Computed values

YHfIrO₆ [P3̄1c] / r²SCAN / gap slope with pressure -5.8 meV/GPa / theoretical gap slope with log volume 0.91 eV / theoretical least direct gap slope with log volume 0.93 eV / log moment slope with log volume 0.25 / hydrostatic bulk modulus 155 GPa
CoV2Se4 [C2/m] / r²SCAN / gap slope with pressure -10.5 meV/GPa / theoretical gap slope with log volume 0.74 eV / theoretical least direct gap slope with log volume 0.74 eV / log moment slope with log volume 0.61 / hydrostatic bulk modulus 70.0 GPa
rock-salt sodium bromide / r²SCAN+rVV10 / gap slope with pressure 144 meV/GPa / theoretical gap slope with log volume -3.49 eV / theoretical least direct gap slope with log volume -3.49 eV / hydrostatic bulk modulus 24.3 GPa; vs expt.: pressure slope of the gap = 138 meV/GPa (NaCl structure, from shift of lowest exciton absorption peak, up to 3 kbar, UV absorption under pressure), bulk modulus = 19.5 GPa (ultrasonic)
PrTmS₃ [P2₁/m] / r²SCAN (remark: 4f levels left out) / gap slope with pressure -36.6 meV/GPa / theoretical gap slope with log volume 3.02 eV / theoretical least direct gap slope with log volume 3.02 eV / hydrostatic bulk modulus 82.4 GPa
C₈H₂₀Br₄N₂Pb [P2₁/c] / r²SCAN+rVV10 / gap slope with pressure -74.3 meV/GPa / theoretical gap slope with log volume 0.99 eV / theoretical least direct gap slope with log volume 0.97 eV / hydrostatic bulk modulus 13.3 GPa
forsterite (Mg2SiO4) [Pnma] / r²SCAN / gap slope with pressure 51.8 meV/GPa / theoretical gap slope with log volume -6.72 eV / theoretical least direct gap slope with log volume -6.72 eV / hydrostatic bulk modulus 130 GPa; vs expt.: bulk modulus = 130 GPa (olivine, Voigt-Reuss-Hill average)
TiV₃O₈ [Cc] / r²SCAN+U / gap slope with pressure -28.5 meV/GPa / theoretical gap slope with log volume 4.77 eV / theoretical least direct gap slope with log volume 3.42 eV / log moment slope with log volume 0.35 / hydrostatic bulk modulus 168 GPa
ZnGa₂TeSe₃ [P1] / r²SCAN+rVV10 / gap slope with pressure 66.2 meV/GPa / theoretical gap slope with log volume -2.92 eV / theoretical least direct gap slope with log volume -2.92 eV / hydrostatic bulk modulus 44.1 GPa